strained cells' stresses (r2SCAN+rVV10) gives Cu2SiTe3 (space group Cc) (temperature: 600, bands: hse06, carriers: holes, doping: 19) a longitudinal modulus used as AMSET input of 100 GPa.
HSE gives SnPb2O4 (space group P42/mbc) a calculated minimum vertical gap between the valence and conduction bands of 3.31 eV and a calculated band gap with SOC of 3.09 eV.
linear response in r2SCAN gives Al3Ni2La (space group P6/mmm) (spin-orbit: if heavy) an electron-phonon coupling constant of 0.57.
r²SCAN predicts that Al2Co4FeCr (space group R-3m) has a total magnetic moment per atom of 1.01 μB per atom.
phonons alone in r2SCAN, at 300 K predicts that RhZn4 (space group I4/m) has a conduction-electron mean free path at 300 K calculated with r2SCAN plus any correction for spin-orbit interaction of 7.5 nm and a phonon-limited electrical resistivity at 300 K (r2SCAN, including any spin-orbit correction) of 16.12 μΩ-cm.
r²SCAN gives PbZrO4 (space group P2/c) (temperature: 300) a lattice thermal conductivity along the most conductive direction at 300 K (BTE, r2SCAN) of 10.80 W m⁻¹ K⁻¹, an isotope-pure κph at T = 300 K, averaged over directions (BTE, r2SCAN) of 9.16 W m⁻¹ K⁻¹, a four-phonon scattering rate of heat-carrying phonons normalized to their total rate at 300 K (Boltzmann equation, r2SCAN functional) of 3.2 %, a Λ at κ_cum/κL = 0.5 (r2SCAN phonon BTE, 300 K) of 47.2 nm, a lattice contribution to the thermal conductivity along a at 300 K (Boltzmann transport, r2SCAN functional) of 9.80 W m⁻¹ K⁻¹ and a lattice thermal conductivity along the b axis at 300 K (BTE, r2SCAN) of 7.20 W m⁻¹ K⁻¹.
r²SCAN predicts that CdBe2Te3 (space group Cc) has a lattice contribution to the thermal conductivity along a at 300 K (Boltzmann transport, r2SCAN functional) of 7.77 W m⁻¹ K⁻¹, a lattice thermal conductivity along the b axis at 300 K (BTE, r2SCAN) of 7.09 W m⁻¹ K⁻¹, a lattice thermal conductivity κL in the c direction at 300 K from the phonon BTE with the r2SCAN functional of 7.46 W m⁻¹ K⁻¹, a Λ at κ_cum/κL = 0.5 (r2SCAN phonon BTE, 300 K) of 216.6 nm, an isotope-pure κph at T = 300 K, averaged over directions (BTE, r2SCAN) of 7.76 W m⁻¹ K⁻¹ and a four-phonon scattering rate of heat-carrying phonons normalized to their total rate at 300 K (Boltzmann equation, r2SCAN functional) of 8.3 %.
r2SCAN's bands fitted to HSE06's (with spin-orbit coupling) predicts that MgZnSi2P4 (space group I-4) has an Eg of the adopted band structure in HSE06 with spin-orbit interaction of 2.01 eV.
r²SCAN gives ThCr2Si2-type Co2LaSi2 (space group I4/mmm) a theoretical density of 6.40 g/cm³, an energy relative to competing phases of -67 meV/atom, a cohesion energy of 5.20 eV/atom and a total density of states (TDOS) at EF of 0.58 per eV per atom.
GGA-PBEsol gives PtSn4 (space group Ccce) a shear modulus G of 33 GPa and an E-modulus of 86 GPa.
Boltzmann equation in the hybrid HSE06, with As's mass set to 31 gives Sn2Zn2AsP3 (space group C2) (temperature: 300, mass of: As, mass: 31.0) an average κL at 300 K (HSE06 BTE, one element's mass modified) of 34.57 W m⁻¹ K⁻¹, a lattice thermal conductivity along the most conductive direction at 300 K from the Boltzmann transport equation (HSE06, atomic mass of one element changed) of 37.11 W m⁻¹ K⁻¹, a HSE06 Boltzmann-transport lattice thermal conductivity κl along the poorest-conducting direction at 300 K after mass substitution on one element of 32.07 W m⁻¹ K⁻¹, a lattice thermal conductivity anisotropy ratio κ_max/κ_min at 300 K (BTE, HSE06, one element's mass changed) of 1.16, a HSE06-BTE mean phonon thermal conductivity κph at 300 K with no isotope disorder and the mass of one element substituted of 38.80 W m⁻¹ K⁻¹ and a HSE06-BTE average phonon linewidth normalized by frequency at 300 K with mass substitution on one element of 0.37 %.
GGA-PBEsol predicts that the (110) surface of Fe4CoGe (space group P4/mmm) has a work function of 4.83 eV.
r²SCAN predicts that AuLuS2 (space group P63/mmc) has a B0 of 65 GPa.
r²SCAN predicts that Pd5TiSi (space group P4/mmm) has a theoretical density of 9.66 g/cm³, an energy relative to competing phases of -25 meV/atom, a cohesion energy of 4.96 eV/atom and a total density of states (TDOS) at EF of 0.28 per eV per atom.
r2SCAN+U with independent particles and r2SCAN+U's gap, at long wavelengths predicts that NiSnO3 (space group R-3) has a zero-frequency birefringence at the independent-particle level of 0.026 and a zero-frequency IPA refractive index n(0) of 2.10.
r²SCAN gives Mg2Cd3Se5 (space group I-4m2) a lattice contribution to the thermal conductivity along a at 300 K (Boltzmann transport, r2SCAN functional) of 6.06 W m⁻¹ K⁻¹, a lattice thermal conductivity along the b axis at 300 K (BTE, r2SCAN) of 6.06 W m⁻¹ K⁻¹, a lattice thermal conductivity κL in the c direction at 300 K from the phonon BTE with the r2SCAN functional of 4.31 W m⁻¹ K⁻¹, a Λ at κ_cum/κL = 0.5 (r2SCAN phonon BTE, 300 K) of 84.0 nm, an isotope-pure κph at T = 300 K, averaged over directions (BTE, r2SCAN) of 5.61 W m⁻¹ K⁻¹ and a four-phonon scattering rate of heat-carrying phonons normalized to their total rate at 300 K (Boltzmann equation, r2SCAN functional) of 21.0 %.